Ti3Mo2 (R-3m), +1% biaxial strain in the (0001) plane; r²SCAN-L; calculated band gap 0.00 eV